{"formula": "Rh4NiIn5", "sg": "No. 123", "case": "(101) slab, thickness t = 9.2 Å", "xc": "r²SCAN", "density of states within about 0.2 eV of the Fermi level [states/eV per atom]": 0.600}
{"formula": "Cu3Sn2Bi", "sg": "No. 194", "case": "(10-10) slab, thickness t = 10.9 Å", "xc": "HISS", "remark": "doubtful", "density of states within about 0.2 eV of the Fermi level [states/eV per atom]": 0.295}
{"formula": "Bi2InSbTe6", "sg": "No. 44", "case": "(010) slab, thickness t = 12.7 Å", "xc": "r²SCAN", "density of states within about 0.2 eV of the Fermi level [states/eV per atom]": 0.472}
{"formula": "LaPdCuSn2", "sg": "No. 11", "case": "(100) slab, thickness t = 9.1 Å", "xc": "GGA-PBEsol", "density of states within about 0.2 eV of the Fermi level [states/eV per atom]": 0.618}
{"formula": "HfNbCSn", "sg": "No. 186", "xc": "LDA", "density of states within about 0.2 eV of the Fermi level [states/eV per atom]": 0.531}
{"formula": "RhPtNiGa", "sg": "No. 216", "case": "(110) slab, thickness t = 4.2 Å", "xc": "r²SCAN", "density of states within about 0.2 eV of the Fermi level [states/eV per atom]": 0.925, "spin polarisation near the Fermi level [%]": -64.95, "largest spin moment on one atom [μB]": 1.104}
{"formula": "Au2AgIn", "sg": "I-4m2", "case": "(100) surface, 4.1 Å film", "xc": "r²SCAN+SOC", "remark": "doubtful", "density of states within about 0.2 eV of the Fermi level [states/eV per atom]": 0.236}
{"formula": "MnPtCuAl", "sg": "No. 216", "case": "(110) slab, thickness t = 8.5 Å", "xc": "vdW-DF-cx", "density of states within about 0.2 eV of the Fermi level [states/eV per atom]": 0.449, "spin polarisation near the Fermi level [%]": -20.76, "largest spin moment on one atom [μB]": 3.930}
{"formula": "Hf5MnRh4", "sg": "P4/mmm", "case": "(110) surface, 9.0 Å film", "xc": "r²SCAN", "remark": "doubtful", "density of states within about 0.2 eV of the Fermi level [states/eV per atom]": 0.529}
{"formula": "Ta3W3Mo2", "sg": "No. 71", "xc": "vdW-DF3-opt2", "density of states within about 0.2 eV of the Fermi level [states/eV per atom]": 0.470}
{"formula": "alpha-ZrSi", "sg": "No. 62", "case": "(110) slab, thickness t = 6.6 Å", "xc": "HSE03", "density of states within about 0.2 eV of the Fermi level [states/eV per atom]": 0.334}
{"formula": "LaPdNiSb2", "sg": "No. 129", "xc": "LDA", "density of states within about 0.2 eV of the Fermi level [states/eV per atom]": 0.414}
{"formula": "In3Sn", "sg": "No. 139", "case": "(100) slab, thickness t = 7.0 Å", "xc": "GGA-PBEsol", "remark": "doubtful", "density of states within about 0.2 eV of the Fermi level [states/eV per atom]": 0.622}
{"formula": "BaAuZnIn", "sg": "No. 160", "case": "(11-20) slab, thickness t = 6.8 Å", "xc": "r²SCAN", "remark": "doubtful", "density of states within about 0.2 eV of the Fermi level [states/eV per atom]": 0.684}
{"formula": "Pt2Ni", "sg": "No. 139", "case": "(001) slab, thickness t = 22.0 Å", "xc": "r²SCAN", "density of states within about 0.2 eV of the Fermi level [states/eV per atom]": 0.843, "spin polarisation near the Fermi level [%]": -55.35, "largest spin moment on one atom [μB]": 1.117, "orbital moment of the most magnetic element [μB]": 0.023}
{"formula": "La5Zn4Al", "sg": "No. 123", "case": "(101) slab, thickness t = 10.9 Å", "xc": "GGA-PBEsol", "density of states within about 0.2 eV of the Fermi level [states/eV per atom]": 0.988}